GGA-PBE predicts that Ba2ZrTiO6 (P4mm) has a shear modulus (VRH average) of 84.90 GPa, a Hill-averaged Young's modulus of 210.4 GPa, an elastic tensor component C$_{11}$ of 280.6 GPa, an elastic tensor component C$_{12}$ of 85.11 GPa and an elastic tensor component C$_{13}$ of 78.70 GPa.

LDA predicts that SiSn (P6$_3$mc) has a shear modulus (VRH average) of 38.48 GPa, a Hill-averaged Young's modulus of 96.21 GPa, a ν$_{VRH}$ of 0.250, a H$_V$ (empirical estimate) of 5.811 GPa, an aggregate compressional wave velocity V$_P$ of 5.026 km/s and a S-wave velocity of the polycrystalline material of 2.901 km/s.

PET-MAD-S 1.6 (machine-learned potential) predicts that CsRbZrF6 (P-3m1) (P-3m1 order with 100% unlike pairs) has a shear modulus (VRH average) of 13.40 GPa, a Hill-averaged Young's modulus of 34.61 GPa, a highest Γ-point phonon frequency of the simulation cell of 565.8 1/cm, an energy relative to the P3m1 ordering of -0.369 meV/atom, a ν$_{VRH}$ of 0.291 and an aggregate compressional wave velocity V$_P$ of 3.278 km/s.

GGA-PBE gives AsPt$_2$SbY$_2$ (R3m) (remark: doubtful) a shear modulus (VRH average) of 36.31 GPa, a Hill-averaged Young's modulus of 97.14 GPa, an elastic tensor component C$_{11}$ of 149.4 GPa, an elastic tensor component C$_{12}$ of 78.40 GPa, an elastic tensor component C$_{13}$ of 70.45 GPa and an elastic tensor component C$_{33}$ of 159.6 GPa.